- SrIrNiZn, (11-20) film, about 8 Å thick, with Ru for the outermost Ir: HSE06 (remark: doubtful) work function φ 3.6 eV
- TaIr2Ga, (100)-cut slab, approximately 8 Å in thickness, {110}-oriented in the parent tetragonal frame, indium in place of the outermost gallium: PBEsol work function φ 4.7 eV
- DyMn2Ge2(100) slab (I4/mmm), 7.8 Å thin film: PBEsol work function φ 4.1 eV
- LiFePb2O6, (010)-cut slab, film thickness ~8 Å, plane indexed on the ordered lattice, Zr replacing the outermost Pb atoms: LDA work function φ 5.3 eV
- SrPdAl3(100) slab (I4mm), 6.5 Å thin film: PBEsol work function φ 3.5 eV
- CaPtGe(10-10) slab (P-62m), 12.1 Å thin film: r2SCAN work function φ 2.8 eV
- Sr4Ag(001) slab (I4/m), 6.0 Å thin film: r2SCAN work function φ 2.8 eV
- YNi4GaAl2(11-20) slab (R-3m), 8.0 Å thin film: HSE06 work function φ 4.3 eV
- NbPd3Zn2(110) slab (P4/mmm), 8.0 Å thin film: optPBE-vdW work function φ 4.6 eV
- CaNbRh2, (110)-cut slab, with a thickness of about 9 Å, orientation given in the ordered crystal's own axes: rev-vdW-DF2 work function φ 3.7 eV
- AgFeO2, (001)-cut slab, with a thickness of about 10 Å, orientation given in the ordered crystal's own axes: r2SCAN (remark: doubtful) work function φ 4.2 eV
- ordered Ta0.125Nb0.875(100) slab (I4/mmm), 11.6 Å thin film: PBEsol work function φ 4.7 eV
- TiCrC(11-20) slab (R3m), 5.9 Å thin film: WC work function φ 3.3 eV
- Y2NiZn(110) slab (P4/mmm), 12.1 Å thin film: mBEEF work function φ 3.4 eV
- Ta2NbC3 (P-3m1), (10-10) surface, 10.9 Å film: HSE06 work function φ 4.2 eV
- CaRuP, (100)-cut slab, film thickness ~12 Å, plane indexed on the ordered lattice, Sr replacing the outermost Ca atoms: PBEsol work function φ 2.8 eV
- Ti6CoCu(100) slab (I4/mmm), 10.5 Å thin film: LDA work function φ 3.6 eV
- V3Rh2Pt(110) slab (P4/mmm), 5.7 Å thin film: optB88-vdW work function φ 4.9 eV
- Pt4Pd4Bi (I4/mmm), (100) surface, 16.9 Å film: HISS work function φ 4.9 eV
- CaMgPt2Al2(10-10) slab (P-3m1), 11.4 Å thin film: r2SCAN work function φ 4.3 eV
- Fe2Pt2Pd5(001) slab (C2/m), 7.8 Å thin film: HSE06 work function φ 4.5 eV
- La3PdSn3Ge2(10-10) slab (P-62m), 6.6 Å thin film: PBEsol work function φ 2.6 eV
- TaMoO4(100) slab (I4_1md), 6.9 Å thin film: mBEEF work function φ 5.2 eV
- Ti3Ru (Immm), (010) surface, 4.4 Å film: r2SCAN+rVV10 work function φ 4.3 eV
- Pd3AuZn4 (P4/mmm), (110) surface, 6.1 Å film: vdW-DF2 work function φ 4.4 eV
- MgTiCuIn(110) slab (P4mm), 10.7 Å thin film: HSE06 work function φ 4.0 eV
- RhPt2Zn(100) slab (I4/mmm), 3.8 Å thin film: r2SCAN work function φ 5.3 eV
- Ti2TaGe(110) slab (P4/mmm), 7.0 Å thin film: PBEsol work function φ 4.5 eV
- Mg3PtAl3Ge2 (P-62m), (10-10) surface, 17.5 Å film: optB88-vdW work function φ 4.2 eV
- RhCoP(100) slab (P4/nmm), 19.2 Å thin film: PBEsol work function φ 5.1 eV
- YFe4Sn6 (I-42m), (001) surface, 14.1 Å film: BEEF-vdW work function φ 4.6 eV
- ScInO (R-3m), (10-11) surface, 5.9 Å film: HSE06 (remark: doubtful) work function φ 3.5 eV